TiVCo in P4/nmm was studied in r²SCAN, where its density equals 6.46 g/cm³, its cohesive energy equals 4.86 eV/atom and its states at Fermi level equals 0.53 per eV per atom.

Within r²SCAN, ScInN2 in P4/mmm is found to have a density of 6.47 g/cm³ and a cohesive energy of 4.99 eV/atom.

rhombohedral CuGeS4Sb in R3c was studied in optB86b-vdW, where its density equals 3.73 g/cm³.

CoSnNbO6 in P42nm was studied in r2SCAN+U+rVV10, where its density equals 6.27 g/cm³ and its energy above competing phases equals 74 meV/atom.